{"formula": "Al0.4375Ga0.5625Sb/In0.875Al0.125As on Al0.4375Ga0.5625Sb(001)", "xc": "HSE06 + spin-orbit coupling", "electron barrier from the first layer into the second [eV]": -1.10, "hole barrier from the first layer into the second [eV]": 0.385, "theoretical first layer's gap [eV]": 1.13, "theoretical second layer's gap [eV]": 0.407}
{"formula": "CdSe–ZnTe heterointerface, (110) orientation, at the in-plane lattice constant of ZnTe", "observed": "the interface of ZnTe with CdSe: conduction band offset 1.35 eV (ZnTe's edge is the higher, film), valence band offset 0.7 eV (ZnTe's edge is the higher, derived from conduction offset and gaps)", "xc": "HSE06 + spin-orbit coupling", "electron barrier from the first layer into the second [eV]": 1.37, "hole barrier from the first layer into the second [eV]": -0.760, "theoretical first layer's gap [eV]": 1.38, "theoretical second layer's gap [eV]": 1.99}
{"formula": "Cd₀.₈₇₅Zn₀.₁₂₅Te–Hg₀.₃₁₂₅Zn₀.₁₂₅Mg₀.₅₆₂₅Te heterointerface, (001) orientation, at the in-plane lattice constant of Zn₀.₂₅Cd₀.₇₅Te", "xc": "HSE06 + spin-orbit coupling", "electron barrier from the first layer into the second [eV]": 0.114, "hole barrier from the first layer into the second [eV]": 0.189, "theoretical first layer's gap [eV]": 1.30, "theoretical second layer's gap [eV]": 1.61}
{"formula": "In0.875Al0.125As0.4375Sb0.5625/Al0.75Ga0.25Sb on GaSb(001)", "xc": "HSE06 + spin-orbit coupling", "electron barrier from the first layer into the second [eV]": 0.928, "hole barrier from the first layer into the second [eV]": 0.166, "theoretical first layer's gap [eV]": 0.256, "theoretical second layer's gap [eV]": 1.35}
{"formula": "Ga₀.₄₃₇₅Al₀.₅₆₂₅As–AlP₀.₂₅As₀.₇₅ heterointerface, (001) orientation, at the in-plane lattice constant of GaAs", "xc": "HSE06 + spin-orbit coupling", "electron barrier from the first layer into the second [eV]": -0.359, "hole barrier from the first layer into the second [eV]": 0.343, "theoretical first layer's gap [eV]": 1.96, "theoretical second layer's gap [eV]": 1.94}
{"formula": "Zn₀.₈₇₅Cd₀.₁₂₅O–Zn₀.₈₁₂₅Mg₀.₁₈₇₅O heterointerface, (0001) orientation, at the in-plane lattice constant of ZnO", "xc": "HSE06 + spin-orbit coupling", "electron barrier from the first layer into the second [eV]": 0.551, "theoretical first layer's gap [eV]": 2.12, "theoretical second layer's gap [eV]": 2.86}
{"formula": "In₀.₉₃₇₅Al₀.₀₆₂₅As₀.₈₇₅Sb₀.₁₂₅–In₀.₅Al₀.₅As₀.₆₈₇₅Sb₀.₃₁₂₅ heterointerface, (001) orientation, at the in-plane lattice constant of GaSb", "xc": "HSE06 + spin-orbit coupling", "electron barrier from the first layer into the second [eV]": 0.645, "hole barrier from the first layer into the second [eV]": -0.00427, "theoretical first layer's gap [eV]": 0.250, "theoretical second layer's gap [eV]": 0.891}
{"formula": "β-Ga₁.₇₅In₀.₂₅O₃–β-Al₀.₇₅In₀.₅Ga₀.₇₅O₃ heterointerface, (010) orientation, at the in-plane lattice constant of β-Ga₂O₃", "xc": "a dielectric-dependent hybrid + spin-orbit coupling", "electron barrier from the first layer into the second [eV]": 0.190, "theoretical first layer's gap [eV]": 4.85, "theoretical second layer's gap [eV]": 4.96}
{"formula": "Ga₀.₆₂₅Al₀.₃₇₅As–GaAs heterointerface, (001) orientation, at the in-plane lattice constant of GaAs₀.₈₁₂₅Sb₀.₁₈₇₅", "xc": "HSE06 + spin-orbit coupling", "electron barrier from the first layer into the second [eV]": -0.299, "hole barrier from the first layer into the second [eV]": -0.223, "theoretical first layer's gap [eV]": 1.61, "theoretical second layer's gap [eV]": 1.08}
{"formula": "In₀.₁₈₇₅Al₀.₁₂₅Ga₀.₆₈₇₅As₀.₇₅P₀.₂₅–GaP₀.₁₈₇₅As₀.₈₁₂₅ heterointerface, (001) orientation, at the in-plane lattice constant of GaAs", "xc": "HSE06 + spin-orbit coupling", "electron barrier from the first layer into the second [eV]": 0.0368, "hole barrier from the first layer into the second [eV]": -0.0749, "theoretical first layer's gap [eV]": 1.50, "theoretical second layer's gap [eV]": 1.46}
{"formula": "β-Ga2O3–β-Ga1.75Al0.25O3 heterointerface, (001) orientation, at the in-plane lattice constant of β-Ga1.75Al0.25O3", "xc": "a dielectric-dependent hybrid + spin-orbit coupling", "electron barrier from the first layer into the second [eV]": 0.181, "theoretical first layer's gap [eV]": 5.10, "theoretical second layer's gap [eV]": 5.30}
{"formula": "β-Al₀.₂₅In₀.₂₅Ga₁.₅O₃–β-Ga₁.₇₅Al₀.₂₅O₃ heterointerface, (010) orientation, at the in-plane lattice constant of β-Ga₂O₃", "xc": "a dielectric-dependent hybrid + spin-orbit coupling", "electron barrier from the first layer into the second [eV]": 0.233, "theoretical first layer's gap [eV]": 5.02, "theoretical second layer's gap [eV]": 5.24}
{"formula": "Ga0.8125Al0.1875N–Ga0.3125Al0.6875N heterointerface, (0001) orientation, at the in-plane lattice constant of Ga0.8125Al0.1875N", "xc": "HSE06 + spin-orbit coupling", "electron barrier from the first layer into the second [eV]": 0.615, "theoretical first layer's gap [eV]": 3.60, "theoretical second layer's gap [eV]": 4.54}
{"formula": "Ge0.5Si0.5–Ge0.375Si0.625 heterointerface, (001) orientation, at the in-plane lattice constant of Ge0.375Si0.625", "xc": "HSE06 + spin-orbit coupling", "electron barrier from the first layer into the second [eV]": -0.102, "hole barrier from the first layer into the second [eV]": 0.128, "theoretical first layer's gap [eV]": 0.965, "theoretical second layer's gap [eV]": 0.990}
{"formula": "AlP₀.₃₁₂₅As₀.₆₈₇₅–AlAs heterointerface, (001) orientation, at the in-plane lattice constant of GaAs", "xc": "HSE06 + spin-orbit coupling", "electron barrier from the first layer into the second [eV]": 0.147, "hole barrier from the first layer into the second [eV]": -0.105, "theoretical first layer's gap [eV]": 1.93, "theoretical second layer's gap [eV]": 1.97}
{"formula": "Sn₀.₁₂₅Si₀.₈₇₅–Ge₀.₆₂₅Si₀.₃₇₅ heterointerface, (001) orientation, at the in-plane lattice constant of Si", "xc": "HSE06 + spin-orbit coupling", "electron barrier from the first layer into the second [eV]": 0.258, "hole barrier from the first layer into the second [eV]": -0.165, "theoretical first layer's gap [eV]": 0.600, "theoretical second layer's gap [eV]": 0.693}
{"formula": "Cd₀.₆₂₅Zn₀.₃₇₅Se–Hg₀.₁₈₇₅Zn₀.₆₈₇₅Cd₀.₁₂₅S₀.₃₇₅Se₀.₆₂₅ heterointerface, (001) orientation, at the in-plane lattice constant of InP", "xc": "HSE06 + spin-orbit coupling", "electron barrier from the first layer into the second [eV]": 0.0299, "hole barrier from the first layer into the second [eV]": -0.0468, "theoretical first layer's gap [eV]": 1.62, "theoretical second layer's gap [eV]": 1.60}
{"formula": "Cd₀.₆₂₅Zn₀.₃₇₅Se–MgSe heterointerface, (001) orientation, at the in-plane lattice constant of MgSe", "xc": "HSE06 + spin-orbit coupling", "electron barrier from the first layer into the second [eV]": 1.05, "hole barrier from the first layer into the second [eV]": 0.843, "theoretical first layer's gap [eV]": 1.63, "theoretical second layer's gap [eV]": 3.52}
{"formula": "ZnO–Mg₀.₁₈₇₅Cd₀.₀₆₂₅Zn₀.₇₅O heterointerface, (0001) orientation, at the in-plane lattice constant of ZnO", "xc": "HSE06 + spin-orbit coupling", "electron barrier from the first layer into the second [eV]": 0.0793, "theoretical first layer's gap [eV]": 2.47, "theoretical second layer's gap [eV]": 2.71}
{"formula": "Cd₀.₅Zn₀.₅Se–Cd₀.₆₂₅Mg₀.₃₇₅S₀.₆₂₅Se₀.₃₇₅ heterointerface, (001) orientation, at the in-plane lattice constant of Zn₀.₇₅Cd₀.₂₅Se", "xc": "HSE06 + spin-orbit coupling", "electron barrier from the first layer into the second [eV]": 0.102, "hole barrier from the first layer into the second [eV]": 0.616, "theoretical first layer's gap [eV]": 1.73, "theoretical second layer's gap [eV]": 2.45}
{"formula": "GaAs0.625P0.375/GaAs on GaAs(001)", "xc": "HSE06 + spin-orbit coupling", "electron barrier from the first layer into the second [eV]": -0.199, "hole barrier from the first layer into the second [eV]": -0.102, "theoretical first layer's gap [eV]": 1.61, "theoretical second layer's gap [eV]": 1.30}
{"formula": "Sn₀.₁₂₅Ge₀.₈₇₅–Ge₀.₈₁₂₅Si₀.₁₈₇₅ heterointerface, (001) orientation, at the in-plane lattice constant of Si₀.₅Ge₀.₅", "xc": "HSE06 + spin-orbit coupling", "electron barrier from the first layer into the second [eV]": 0.0656, "hole barrier from the first layer into the second [eV]": 0.453, "theoretical second layer's gap [eV]": 0.812}
{"formula": "In0.0625Al0.9375N/In0.0625Al0.25Ga0.6875N on GaN(0001)", "xc": "HSE06 + spin-orbit coupling", "electron barrier from the first layer into the second [eV]": -0.875, "theoretical first layer's gap [eV]": 4.72, "theoretical second layer's gap [eV]": 3.47}
{"formula": "In0.0625Al0.5Ga0.4375As/In0.125Ga0.875As on InP(001)", "xc": "HSE06 + spin-orbit coupling", "electron barrier from the first layer into the second [eV]": -0.517, "hole barrier from the first layer into the second [eV]": -0.262, "theoretical first layer's gap [eV]": 1.40, "theoretical second layer's gap [eV]": 0.616}
{"formula": "MgTe₀.₃₇₅S₀.₆₂₅–MgSe₀.₆₈₇₅S₀.₃₁₂₅ heterointerface, (001) orientation, at the in-plane lattice constant of InP", "xc": "HSE06 + spin-orbit coupling", "electron barrier from the first layer into the second [eV]": -0.166, "hole barrier from the first layer into the second [eV]": 1.09, "theoretical first layer's gap [eV]": 2.73, "theoretical second layer's gap [eV]": 3.65}
{"formula": "KSb0.5Ta0.5O3–Pb0.5Sr0.5TiO3 heterointerface, (001) orientation, at the in-plane lattice constant of KSb0.5Ta0.5O3", "xc": "a dielectric-dependent hybrid + spin-orbit coupling", "remark": "this method failed a lab check: barrier for electrons", "electron barrier from the first layer into the second [eV]": -0.940}
{"formula": "Ga₀.₄₃₇₅In₀.₅₆₂₅P–Ga₀.₅₆₂₅In₀.₄₃₇₅P heterointerface, (110) orientation, at the in-plane lattice constant of GaAs", "xc": "HSE06 + spin-orbit coupling", "electron barrier from the first layer into the second [eV]": 0.0551, "hole barrier from the first layer into the second [eV]": 0.0359, "theoretical first layer's gap [eV]": 1.85, "theoretical second layer's gap [eV]": 1.94}
{"formula": "In₀.₁₂₅Al₀.₈₁₂₅Ga₀.₀₆₂₅N–Ga₀.₁₂₅Al₀.₈₇₅N heterointerface, (101̄0) orientation, at the in-plane lattice constant of AlN", "xc": "HSE06 + spin-orbit coupling", "electron barrier from the first layer into the second [eV]": 0.623, "theoretical first layer's gap [eV]": 4.48, "theoretical second layer's gap [eV]": 5.30}
{"formula": "Mg₀.₇₅Cd₀.₂₅S–ZnSe heterointerface, (001) orientation, at the in-plane lattice constant of GaAs", "xc": "HSE06 + spin-orbit coupling", "electron barrier from the first layer into the second [eV]": -0.112, "hole barrier from the first layer into the second [eV]": -1.27, "theoretical first layer's gap [eV]": 3.71, "theoretical second layer's gap [eV]": 2.32}
{"formula": "GaSb₀.₄₃₇₅As₀.₅₆₂₅–GaAs heterointerface, (001) orientation, at the in-plane lattice constant of GaAs", "xc": "HSE06 + spin-orbit coupling", "electron barrier from the first layer into the second [eV]": -0.151, "hole barrier from the first layer into the second [eV]": 0.590, "theoretical first layer's gap [eV]": 0.866, "theoretical second layer's gap [eV]": 1.30}
{"formula": "CdTe–CdTe₀.₈₇₅S₀.₁₂₅ heterointerface, (110) orientation, at the in-plane lattice constant of CdTe", "xc": "HSE06 + spin-orbit coupling", "electron barrier from the first layer into the second [eV]": -0.242, "hole barrier from the first layer into the second [eV]": 0.0337, "theoretical first layer's gap [eV]": 1.27, "theoretical second layer's gap [eV]": 1.06}
{"formula": "AlN/Al0.9375Ga0.0625N on AlN(0001)", "xc": "HSE06 + spin-orbit coupling", "electron barrier from the first layer into the second [eV]": -0.140, "theoretical first layer's gap [eV]": 5.64, "theoretical second layer's gap [eV]": 5.47}